According to r²SCAN, Pd2Mg2Sc [C2/m] has a CIELAB lightness of 80, an a* of 2, a CIE b* of 11 and a chroma (C*ab) of 11.
At the r²SCAN level, Al4AuRh3 [P4/mmm] shows a CIELAB lightness of 77, an a* of 3, a CIE b* of 5 and a chroma (C*ab) of 6.
According to r²SCAN+rVV10, Bi4Mg2Sr3 [C2/m] has a CIELAB lightness of 68, an a* of 1, a CIE b* of -7 and a chroma (C*ab) of 7.
At the r²SCAN level, Al5Si [Cm] shows a CIELAB lightness of 97, an a* of 0.00, a CIE b* of 0.00 and a chroma (C*ab) of 0.00.
According to r²SCAN, Mn2WTi [P4/mmm] has a CIELAB lightness of 83, an a* of 1, a CIE b* of 2 and a chroma (C*ab) of 2.
At the r²SCAN+rVV10 level, La8P3SeS4 [R-3m] shows a CIELAB lightness of 45, an a* of -10, a CIE b* of -19 and a chroma (C*ab) of 22.
At the r²SCAN level, InRuLa [C2/m] shows a CIELAB lightness of 74, an a* of -1, a CIE b* of 3 and a chroma (C*ab) of 4.
According to r²SCAN, SnNb2Ta [P4_2/mmc] has a CIELAB lightness of 79, an a* of 0.00, a CIE b* of 2 and a chroma (C*ab) of 2.
According to r²SCAN, In4PtPdNa2 [Amm2] has a CIELAB lightness of 83, an a* of 3, a CIE b* of 6 and a chroma (C*ab) of 7.
According to r²SCAN, RuFeP [P4/nmm] has a CIELAB lightness of 81, an a* of -2, a CIE b* of 1 and a chroma (C*ab) of 2.
According to r²SCAN, Al4Cu2La3 [C2/m] has a CIELAB lightness of 80, an a* of 1, a CIE b* of 0.00 and a chroma (C*ab) of 1.
According to r²SCAN, Zn3BaGe2 [C2/m] has a CIELAB lightness of 79, an a* of -1, a CIE b* of -2 and a chroma (C*ab) of 2.
At the r²SCAN level, Ni3Fe [P-6m2] shows a CIELAB lightness of 85, an a* of 1, a CIE b* of 4 and a chroma (C*ab) of 4.
At the r²SCAN level, Ni3P [Cmcm] shows a CIELAB lightness of 77, an a* of 3, a CIE b* of 6 and a chroma (C*ab) of 7.
According to r²SCAN, SnMgCa2N [P4/mmm] has a CIELAB lightness of 61, an a* of 4, a CIE b* of -10 and a chroma (C*ab) of 10.
At the r²SCAN level, Sr3GaAlSn2 [Imm2] shows a CIELAB lightness of 73, an a* of -2, a CIE b* of -3 and a chroma (C*ab) of 3.
At the r²SCAN level, ZnCa2Si3 [Fmmm] shows a CIELAB lightness of 63, an a* of 2, a CIE b* of -15 and a chroma (C*ab) of 15.
At the r²SCAN level, Pt10YBa [Pmmm] shows a CIELAB lightness of 84, an a* of -1, a CIE b* of 4 and a chroma (C*ab) of 4.
At the r²SCAN level, Ca4AuIn3 [P4/mmm] shows a CIELAB lightness of 80, an a* of 5, a CIE b* of 5 and a chroma (C*ab) of 7.
At the r²SCAN level, Ir3YbB2 [P6/mmm] shows a CIELAB lightness of 74, an a* of 0.00, a CIE b* of 1 and a chroma (C*ab) of 1.
At the r²SCAN level, Ni3CaB2 [P6/mmm] shows a CIELAB lightness of 82, an a* of -1, a CIE b* of 7 and a chroma (C*ab) of 7.
According to r²SCAN, CuLa [Cmcm] has a CIELAB lightness of 82, an a* of -3, a CIE b* of 15 and a chroma (C*ab) of 16.
According to r²SCAN, In3Ag2CuMg3 [P-62m] has a CIELAB lightness of 90, an a* of -1, a CIE b* of -2 and a chroma (C*ab) of 3.
According to r²SCAN+rVV10, BaSr2Ir [Cmcm] has a CIELAB lightness of 74, an a* of 0.00, a CIE b* of 3 and a chroma (C*ab) of 3.